Calculated properties

- Hf$_{3}$N$_{2}$ [R$\bar{3}$c, no. 167]: r2SCAN+rVV10 bulk elastic modulus 229 GPa
- Ta$_{3}$MoNi$_{2}$B$_{4}$ [Cm, no. 8]: DFT (r2SCAN) bulk elastic modulus 295 GPa
- Sc$_{2}$NbMoC$_{3}$H [R3m, no. 160]: DFT (r2SCAN) bulk elastic modulus 200 GPa
- BaCuAlSi$_{2}$S$_{7}$ [P3$_{1}$, no. 144]: DFT (r2SCAN) bulk elastic modulus 42 GPa
- calcium magnesium nitride (CaMg$_{2}$N$_{2}$) [P$\bar{3}$m1, no. 164]: DFT (r2SCAN) bulk elastic modulus 111 GPa
- Zr$_{3}$W$_{2}$GaC$_{4}$ [P6$_{3}$/mmc, no. 194]: DFT (r2SCAN) bulk elastic modulus 234 GPa
- Mn2FeB2 [Pmmn]: DFT (r2SCAN) bulk elastic modulus 215 GPa
- Sc$_{3}$InO [P6$_{3}$/mmc, no. 194]: DFT (r2SCAN) bulk elastic modulus 90 GPa
- MgTaOs2 [Fm-3m]: DFT (r2SCAN) bulk elastic modulus 245 GPa
- Na$_{3}$CuTa$_{4}$O$_{12}$ [R3, no. 146]: DFT (r2SCAN) bulk elastic modulus 165 GPa
- Hg$_{7}$CdGa$_{16}$O$_{32}$ [P$\bar{4}$3m, no. 215]: DFT (r2SCAN) bulk elastic modulus 177 GPa
- Sc3Ti2Ta2AlB8C2 [P-6m2]: r2SCAN+rVV10 bulk elastic modulus 215 GPa
- La$_{2}$ZrO$_{5}$ [Pnma, no. 62]: DFT (r2SCAN) bulk elastic modulus 144 GPa
- Zr$_{2}$AlB$_{2}$ [P$\bar{6}$m2, no. 187]: DFT (r2SCAN) bulk elastic modulus 150 GPa
- NbW$_{9}$ [P4/mmm, no. 123]: DFT (r2SCAN) bulk elastic modulus 303 GPa
- Co$_{2}$DySiB [P4/mmm, #123]: DFT (r2SCAN) bulk elastic modulus 150 GPa
- YSc$_{2}$Hf$_{6}$Al$_{3}$ [P4/mmm, no. 123]: DFT (r2SCAN) bulk elastic modulus 91 GPa
- MnNb3N3 [Pm-3m]: DFT (r2SCAN) bulk elastic modulus 261 GPa
- Zr$_{2}$Ti$_{2}$Cu$_{2}$O [I4/mmm, no. 139]: DFT (r2SCAN) bulk elastic modulus 149 GPa
- hexagonal zirconium(II) oxide: DFT (r2SCAN) bulk elastic modulus 211 GPa
- ZnGaHfN$_{3}$ [Cc, no. 9]: DFT (PBEsol) bulk elastic modulus 163 GPa
- Lu$_{3}$InO [Pm$\bar{3}$m, no. 221]: DFT (r2SCAN) bulk elastic modulus 94 GPa
- In$_{3}$SnO$_{6}$ [R$\bar{3}$, no. 148]: DFT (r2SCAN) bulk elastic modulus 152 GPa
- Zr$_{3}$BeB$_{5}$ [P$\bar{6}$2m, no. 189]: DFT (r2SCAN) bulk elastic modulus 220 GPa